Task: estimate the DFT (PBEsol) result for TiNbCAs (P-3m1).
Answer: elastic stiffness constant C33 356.6 GPa, elastic stiffness constant C44 184.5 GPa, ν (Hill average) 0.224, polycrystalline longitudinal sound velocity 7.434 km/s, shear sound speed (polycrystalline) 4.432 km/s and elastic-constant Debye temperature T_D 613.6 K

Q: What does r2SCAN meta-GGA give for TaRhNi2 intermetallic (P4/mmm)?
A: The elastic stiffness constant C33 is 363.9 GPa, the elastic stiffness constant C44 is 153.8 GPa, the ν (Hill average) is 0.290, the polycrystalline longitudinal sound velocity is 5.702 km/s, the shear sound speed (polycrystalline) is 3.098 km/s and the elastic-constant Debye temperature T_D is 439.1 K.

Q: What does DFT (PBEsol) give for WRu4Al3 intermetallic (I4/mmm)?
A: The elastic stiffness constant C33 is 424.8 GPa, the elastic stiffness constant C44 is 124.4 GPa, the ν (Hill average) is 0.279, the polycrystalline longitudinal sound velocity is 6.444 km/s, the shear sound speed (polycrystalline) is 3.570 km/s and the elastic-constant Debye temperature T_D is 496.7 K.

Q: What does DFT (PBEsol) give for SrPt2GaAl intermetallic (I-4m2)?
A: The elastic stiffness constant C33 is 146.1 GPa, the elastic stiffness constant C44 is 38.70 GPa, the ν (Hill average) is 0.379, the polycrystalline longitudinal sound velocity is 3.784 km/s, the shear sound speed (polycrystalline) is 1.670 km/s and the elastic-constant Debye temperature T_D is 208.2 K.

Q: What does DFT (PBEsol) give for HfO8SiTiZr (I-4)?
A: The elastic stiffness constant C33 is 343.7 GPa, the elastic stiffness constant C44 is 24.31 GPa, the maximum zone-centre vibrational frequency of the computational cell is 850.6 cm-1, the alloy formation enthalpy from the I-4 parent compounds HfZrTi2O8 and HfZrSi2O8 is -5.761 meV atom⁻¹, the ν (Hill average) is 0.413 and the polycrystalline longitudinal sound velocity is 6.703 km/s.

Task: estimate the HSE06+D3(BJ) result for AsClSe (P3m1).
Answer: elastic stiffness constant C33 39.75 GPa, elastic stiffness constant C44 13.64 GPa and ν (Hill average) 0.244

Q: What does DFT (PBEsol) give for LaScRhSi2 (I-4m2)?
A: The elastic stiffness constant C33 is 189.9 GPa, the elastic stiffness constant C44 is 62.78 GPa and the ν (Hill average) is 0.339.

Task: estimate the DFT (PBEsol) result for the yttrium silver sulfide YAgS2 (P-42_1m).
Answer: elastic stiffness constant C33 95.13 GPa, elastic stiffness constant C44 32.37 GPa, ν (Hill average) 0.299, polycrystalline longitudinal sound velocity 4.715 km/s, shear sound speed (polycrystalline) 2.525 km/s and elastic-constant Debye temperature T_D 304.3 K

Task: estimate the HSE06 hybrid DFT result for Nb2IrRh intermetallic (P4/mmm).
Answer: elastic stiffness constant C33 456.9 GPa, elastic stiffness constant C44 122.4 GPa and ν (Hill average) 0.335

Task: estimate the DFT (PBEsol) result for Sr2PdIn2Sn4 intermetallic (I4/mmm).
Answer: elastic stiffness constant C33 72.32 GPa, elastic stiffness constant C44 8.86 GPa, ν (Hill average) 0.408, polycrystalline longitudinal sound velocity 3.116 km/s, shear sound speed (polycrystalline) 1.230 km/s and elastic-constant Debye temperature T_D 139.3 K

Q: What does DFT (PBEsol) give for BaLaAu4 intermetallic (P6/mmm)?
A: The elastic stiffness constant C33 is 63.41 GPa, the elastic stiffness constant C44 is 15.25 GPa, the ν (Hill average) is 0.387, the polycrystalline longitudinal sound velocity is 2.698 km/s, the shear sound speed (polycrystalline) is 1.157 km/s and the elastic-constant Debye temperature T_D is 132.3 K.

Q: What does DFT (PBEsol) give for the hafnium palladium phosphide Hf2PdP2 (P6_3/mmc)?
A: The elastic stiffness constant C33 is 206.2 GPa, the elastic stiffness constant C44 is 93.75 GPa, the ν (Hill average) is 0.333, the polycrystalline longitudinal sound velocity is 4.949 km/s, the shear sound speed (polycrystalline) is 2.480 km/s and the elastic-constant Debye temperature T_D is 324.8 K.